Simulation summary

PBEsol predicts that tetragonal ZrVCoSi2 [No. 119] has a density of states within about 0.4 eV of the Fermi energy of 0.870 states/eV per atom, a spin polarization near E_F of 10.51 %, a highest Γ-point phonon frequency of the simulation cell of 513.9 1/cm and a maximum local spin moment of 0.813 μB.
HISS predicts that tetragonal Sc3Ru2Tl [No. 123] has a density of states within about 0.4 eV of the Fermi energy of 0.310 states/eV per atom.
PBEsol+SOC gives orthorhombic MgFe2O3 [No. 71] a density of states within about 0.4 eV of the Fermi energy of 0.457 states/eV per atom, a maximum local spin moment of 3.571 μB and a magnitude of the largest atomic orbital magnetic moment of 0.066 μB.
rev-vdW-DF2 gives V3Cr2W7 [Immm] a density of states within about 0.4 eV of the Fermi energy of 0.533 states/eV per atom.
PBEsol gives tetragonal V2Ni4AlGa5 [No. 139] a density of states within about 0.4 eV of the Fermi energy of 0.518 states/eV per atom, a G_VRH of 70.40 GPa, an E_Hill of 185.9 GPa, a highest Γ-point phonon frequency of the simulation cell of 334.0 1/cm, an energy of mixing ΔE_mix (reference states: VNi2Al3 and VNi2Ga3, both in space group P4/mmm) of -17.51 meV per atom and a ν_H of 0.320.
LDA gives monoclinic Ti3TaGe2 [No. 10] a density of states within about 0.4 eV of the Fermi energy of 0.785 states/eV per atom.
PBEsol gives GaInAsBi [P3m1] a density of states within about 0.4 eV of the Fermi energy of 0.117 states/eV per atom, a G_VRH of 20.95 GPa, an E_Hill of 54.74 GPa, a second-order elastic constant C11 of 78.19 GPa, a second-order elastic constant C12 of 32.73 GPa and a second-order elastic constant C13 of 29.38 GPa.
r²SCAN+SOC gives Zr2VC3 [P4/mmm] a density of states within about 0.4 eV of the Fermi energy of 0.372 states/eV per atom.